Formula  Symmetry  System  Theory  Remark  Result  measured
HfTa₅N₆  P-6m2, hexagonal  -  PBEsol  -  average DOS within approximately ±0.4 eV of the Fermi level 0.210 states/eV per atom  -
Zr₄Cu₃PdAl₄  P2/m, monoclinic  -  HSE06  -  average DOS within approximately ±0.4 eV of the Fermi level 0.425 states/eV per atom; near-EF spin polarization 1.51 %; largest single-site spin moment (m_max) 0.775 Bohr magnetons  -
HfZr₇Si₄  Amm2, orthorhombic  -  PBEsol  -  average DOS within approximately ±0.4 eV of the Fermi level 0.571 states/eV per atom; isotropic shear modulus μ (Hill approximation) 93.79 GPa; Hill Young's modulus EH 228.8 GPa; highest Gamma-point phonon wavenumber of the calculated cell 340.3 cm⁻¹; ΔE_mix vs. I4/mcm Hf₂Si and I4/mcm Zr₂Si 0.800 meV/atom; Voigt-Reuss-Hill Poisson ratio ν_VRH 0.220  -
Pd₃Pt₅B₄  Cm, monoclinic  -  r2SCAN  -  average DOS within approximately ±0.4 eV of the Fermi level 0.246 states/eV per atom; highest Gamma-point phonon wavenumber of the calculated cell 680.4 cm⁻¹; ΔE_mix vs. Pnnm Pd₂B and Pnnm Pt₂B -26.16 meV/atom  -
FeCo  Amm2, orthorhombic  -  r2SCAN  doubtful: it relaxed to a cell whose proportions differ from the given one's by over 8%  average DOS within approximately ±0.4 eV of the Fermi level 0.803 states/eV per atom; near-EF spin polarization -67.23 %; highest Gamma-point phonon wavenumber of the calculated cell 305.3 cm⁻¹; largest single-site spin moment (m_max) 2.931 Bohr magnetons; ΔH_mix from the P63/mmc end members Co and Fe -285.5 meV/atom  FeCo (Pm-3m): ordered moment 2.9 μB (for Fe, ordered alloy, neutron diffraction and magnetometer)
Pd₄AlGa₃  Im-3m, cubic  -  MS-PBEl  -  average DOS within approximately ±0.4 eV of the Fermi level 0.340 states/eV per atom  -
SrCaY₂Au₄Zn₄  C2/m, monoclinic  biaxially strained by -2.4% in the (001) plane  r2SCAN  doubtful: the average over energy may be far from the value at the Fermi level itself, and can even change the other way  average DOS within approximately ±0.4 eV of the Fermi level 0.573 states/eV per atom  -
V2SiGe  P21  -  HSE06  -  average DOS within approximately ±0.4 eV of the Fermi level 0.370 states/eV per atom; isotropic shear modulus μ (Hill approximation) 72.32 GPa; Hill Young's modulus EH 192.0 GPa; highest Gamma-point phonon wavenumber of the calculated cell 459.1 cm⁻¹; ΔE_mix vs. P213 VGe and P213 VSi 8.808 meV/atom; Voigt-Reuss-Hill Poisson ratio ν_VRH 0.328  -
RhSi₂  I4/mcm, tetragonal  -  vdW-DF3-opt1  -  average DOS within approximately ±0.4 eV of the Fermi level 0.322 states/eV per atom  -
BaSr₂ZrAl₂O₉  P-3m1, trigonal  -  HSE12+SOC  -  average DOS within approximately ±0.4 eV of the Fermi level 0.355 states/eV per atom  -
Zr3CuAu5Al3  Imm2  -  N12  -  average DOS within approximately ±0.4 eV of the Fermi level 0.314 states/eV per atom  -
TaNbWC₃  Fmm2, orthorhombic  -  r2SCAN+rVV10  -  average DOS within approximately ±0.4 eV of the Fermi level 0.375 states/eV per atom  -
PdTe₃Se₂  P2/m, monoclinic  -  v2-sregTM  -  average DOS within approximately ±0.4 eV of the Fermi level 0.392 states/eV per atom  -
SrScPt₂Zn  F222, orthorhombic  -  MS0  -  average DOS within approximately ±0.4 eV of the Fermi level 0.528 states/eV per atom  -
CoNiTe₄  P2/m, monoclinic  -  LDA  -  average DOS within approximately ±0.4 eV of the Fermi level 0.523 states/eV per atom  -
TaW₄Mo  Pm, monoclinic  -  optB86b-vdW  -  average DOS within approximately ±0.4 eV of the Fermi level 0.437 states/eV per atom  -
AuCuIn₄  P4/mmm, tetragonal  -  r2SCAN  -  average DOS within approximately ±0.4 eV of the Fermi level 0.314 states/eV per atom  -
LuNi3Cu2  P6/mmm  -  PBEsol  -  average DOS within approximately ±0.4 eV of the Fermi level 0.829 states/eV per atom; highest Gamma-point phonon wavenumber of the calculated cell 356.1 cm⁻¹  -
La₃Hf₂ScGa₆  Cmmm, orthorhombic  -  BLYP  -  average DOS within approximately ±0.4 eV of the Fermi level 0.788 states/eV per atom  -
Ca₃Pb₆BiSb₂  C2/m, monoclinic  in the Ca₃In₆BiSb₂ lattice  TM  -  average DOS within approximately ±0.4 eV of the Fermi level 0.469 states/eV per atom  -
Mo₂B  P-31m, trigonal  -  PBEsol  -  average DOS within approximately ±0.4 eV of the Fermi level 0.529 states/eV per atom; isotropic shear modulus μ (Hill approximation) 136.2 GPa; Hill Young's modulus EH 349.9 GPa; single-crystal elastic constant C11 430.1 GPa; single-crystal elastic constant C12 173.6 GPa; single-crystal elastic constant C13 200.3 GPa  -
CsCl-type YCu  -  -  LDA  -  average DOS within approximately ±0.4 eV of the Fermi level 0.705 states/eV per atom  -
Sr₂Zn₄AlInSi₂  C2, monoclinic  -  rev-vdW-DF2  -  average DOS within approximately ±0.4 eV of the Fermi level 0.235 states/eV per atom  -
Mg2Pd3Sb  C2/m  -  r2SCAN+SOC  -  average DOS within approximately ±0.4 eV of the Fermi level 0.330 states/eV per atom  -
CuInSn  P4₂/mmc, tetragonal  -  HSE06  -  average DOS within approximately ±0.4 eV of the Fermi level 0.296 states/eV per atom  -
Au₃CuAg₂  C2/m, monoclinic  -  r2SCAN  -  average DOS within approximately ±0.4 eV of the Fermi level 0.255 states/eV per atom; isotropic shear modulus μ (Hill approximation) 26.34 GPa; Hill Young's modulus EH 74.23 GPa; highest Gamma-point phonon wavenumber of the calculated cell 168.3 cm⁻¹; ΔE_mix vs. P4/mmm AuCu and P4/mmm AuAg 33.23 meV/atom; Voigt-Reuss-Hill Poisson ratio ν_VRH 0.409  -
A15 Mo₃Sn  -  -  rSCAN  -  average DOS within approximately ±0.4 eV of the Fermi level 0.578 states/eV per atom  -
Sr₂Pt₂Si₃Ge₃  C2, monoclinic  -  HSEsol  -  average DOS within approximately ±0.4 eV of the Fermi level 0.254 states/eV per atom; ΔE_mix vs. I4mm SrPtGe₃ and I4mm SrPtSi₃ 3.031 meV/atom  -
VTa₃Nb₂C₆  P3m1, trigonal  in the HfTa₃Nb₂C₆ lattice  AM05  -  average DOS within approximately ±0.4 eV of the Fermi level 0.394 states/eV per atom  -
Cu2HfSe3  P21/m  on the lattice of Cu2HfS3  PBEsol  -  average DOS within approximately ±0.4 eV of the Fermi level 0.094 states/eV per atom  -
WCoNiSi₃  Pmm2, orthorhombic  -  HISS  -  average DOS within approximately ±0.4 eV of the Fermi level 0.379 states/eV per atom  -
FePd₂Pt  P4/mmm, tetragonal  -  HSE12  -  average DOS within approximately ±0.4 eV of the Fermi level 0.349 states/eV per atom; near-EF spin polarization -39.97 %; highest Gamma-point phonon wavenumber of the calculated cell 251.3 cm⁻¹; largest single-site spin moment (m_max) 3.905 Bohr magnetons; ΔE_mix vs. Pm-3m FePt₃ and Pm-3m FePd₃ 1.631 meV/atom  -